Simulation summary

According to ωB97M-V/SMD//B3LYP-D4 with 12 explicit outer waters plus a DLPNO-CCSD(T) correction found without them, the aqueous equilibrium [Ru(H2O)6]²⁺ + C3H3N2⁻ ⇌ [Ru(C3H4N2)(OH)(H2O)4]⁺ + H2O (ligand, in any protonation state: imidazole) (remark: the same calculation in ωB97M-V/SMD missed its lab check; the method's mean absolute error on like measurements is 2.3 log units; a structure keeps a stray imaginary mode) has a binding constant expressed as log10 K at 25 °C of 18.0. According to r2SCAN+rVV10, the reaction Mo(C6H6)2 → C12H11Mo* + H* (by C-H scission) on bare (110) face of molybdenum (1.12 nm² cell) (remark: crowded by its periodic images) has a C–H separation at the saddle point for the bond that breaks of 1.40 Å, a lower bound on the imaginary frequency of the transition state of 612 cm⁻¹ and a ZPE contribution to the energy of the transition state measured from the separated reactants of -0.35 eV. According to DFT-r2SCAN, N-site-doped GaN (P63mc, [Te]/([Te]+[N]) = 2.78%, N_Te = 1.2×10²¹ cm⁻³) (periodic array of neutral dopants, at the undoped r2SCAN lattice, no spin-orbit coupling) (remark: not checked against measurements) has a height of the Fermi level above the conduction band bottom in the undoped crystal with the same free-electron density and a uniform neutralising background of 1.343 eV. At the LAK on r2SCAN geometries level, a Ga atom (bonded to 5 O; 3.92 Å from the defect) at interstitial H (charge -1; as H on metal; nearest metals In at 1.9 Å, In at 2.0 Å, In at 2.8 Å, In at 3.1 Å and In at 3.4 Å) in amorphous In-Ga-Zn-O (In:Ga:Zn = 2:2:1) (remark: such values missed their lab check; a learned potential made the glass; usually not the lowest form at this charge) shows a ⁷¹Ga quadrupolar coupling constant C_Q of 14.5 MHz.